First-principles data

MS0 run on cubic HfMoFe4 [No. 216], neutral vacant molybdenum site, supercell size: 24 atoms, reference: pure elements (remark: doubtful) finished: formation enthalpy = 1.7 eV
DFT (r2SCAN) run on monoclinic ordered AlAs0.875Sb0.125 [No. 8], neutral aluminum self-interstitial, 48-site supercell finished: maximum host-atom displacement Δr_max = 0.199 angstrom
r²SCAN+SOC run on InGaAl2Sb4 [P-42m], Ge substituting for In, 1 in 6 finished: electronic DOS in a window of about ±0.4 eV centered on the Fermi energy = 0.395 states/eV per atom
hybrid DFT (HSE06) run on monoclinic K2MoO2S2 [No. 15] finished: computed E_gap = 3.1 eV
PET-MAD-S 1.6 (machine-learned potential) run on tetragonal V3B2 [No. 127] finished: enthalpy of formation = -0.8 eV per atom [measured: formation enthalpy -303.76 kJ/mol (298 K)]
DFT (r2SCAN) run on monoclinic KAg3Te2 [No. 12], (110)-oriented surface, film 4.3 angstroms in thickness finished: ionization energy = 4.6 eV
rev-vdW-DF2 run on tetragonal CdSn2Te3 [No. 139], neutral vacant tin site, supercell size: 30 atoms, reference: pure elements (remark: doubtful: it includes the strain energy of another functional's geometry) finished: formation enthalpy = 0.7 eV
rev-vdW-DF2 run on trigonal ZrSn3S5Se3 [No. 156], neutral vacant sulfur site (site 4 of 5), 36-site supercell finished: computed widest gap in the density of states around E_F = 0.673 eV, computed gap between the highest occupied and lowest unoccupied levels = 0.673 eV
DFT (r2SCAN) run on hexagonal Sc3PtZn3Si2 [No. 189], (10-10)-oriented surface, film 16.9 angstroms in thickness finished: work function φ = 3.4 eV
DFT-PBEsol run on cubic Ir7In [No. 225], neutral vacant iridium site (next to 2 In and 10 Ir), 32-atom supercell, Ir-rich conditions finished: formation enthalpy = 1.6 eV
GAM run on trigonal Mg6La2Si3 [No. 157] finished: electronic DOS in a window of about ±0.4 eV centered on the Fermi energy = 0.337 states/eV per atom
DFT-PBEsol run on Heusler TiCu2Al, substitutional rhenium impurity at the copper site, with 25% rhenium finished: electronic DOS in a window of about ±0.4 eV centered on the Fermi energy = 0.541 states/eV per atom